A neutral N interstitial in Ni7Sn (Fm-3m) (32-atom cell, Sn-rich) was studied in SevenNet-0 (machine-learned potential), where its E_f equals 0.11 eV.
Within r2SCAN, neutral germanium on the silver site (Ge_Ag) in tetragonal AgCuHgGeTe4 (I-4, tetragonal) (32-atom cell, from the pure elements) is found to have an E_f of 1.55 eV.
Neutral interstitial fluorine (F_i) in trigonal MnPbTeO6 (P312, trigonal) (27-atom cell, from the pure elements) was studied in r2SCAN (remark: not the ground state), where its E_f equals 0.28 eV.
Neutral calcium on the tin site (Ca_Sn) in tetragonal Ca2ZnSn (P4/mmm, tetragonal) (32-atom cell, from the pure elements) was studied in r2SCAN+D3(BJ)-ATM, where its E_f equals 1.84 eV.
A neutral Ge-on-Si antisite (site 5 of 14) in GeSi7 (P1) (32-atom cell, Si-rich) was studied in LDA (remark: doubtful: it includes the strain energy of another functional's geometry), where its E_f equals -0.06 eV.
A neutral W interstitial in TaWMoP3 (R3) (24-atom cell, from the pure elements) was studied in LDA (remark: doubtful: it includes the strain energy of another functional's geometry), where its E_f equals 7.23 eV.
Within r2SCAN, a neutral native mercury interstitial (Hg_i) in tetragonal BeCdHg6Se8 (P-42m, tetragonal) (32-atom cell, from the pure elements) (remark: doubtful: it includes the strain energy of another functional's geometry) is found to have an E_f of 1.98 eV.
Within HSE06, a neutral vacant silicon site (Vac_Si) (site 6 of 11) in triclinic Ge3Si11C2 (P1, triclinic) (32-atom cell, from the pure elements) (remark: doubtful: it includes the strain energy of another functional's geometry) is found to have an E_f of 1.92 eV.
A neutral vacant palladium site (Vac_Pd) (site 2 of 4) in tetragonal NbPd9Al2 (P4/mmm, tetragonal) (48-atom cell, from the pure elements) was studied in HSE06 (remark: doubtful: it includes the strain energy of another functional's geometry), where its E_f equals 1.79 eV.
Within r2SCAN+rVV10, a neutral vacant indium site (Vac_In) (10-fold site) in hexagonal Ba4SrIn6 (P-6m2, hexagonal) (33-atom cell, from the pure elements) is found to have an E_f of 1.38 eV.
A neutral native zinc interstitial (Zn_i) in trigonal Cd2Zn6S5Se3 (P3m1, trigonal) (48-atom cell, from the pure elements) was studied in BEEF-vdW (remark: doubtful: it includes the strain energy of another functional's geometry), where its E_f equals 2.41 eV.
A neutral vacant molybdenum site (Vac_Mo) (site 4 of 4) in monoclinic Mo4S7Te (Cm, monoclinic) (24-atom cell, from the pure elements) was studied in rVV10, where its E_f equals 4.21 eV.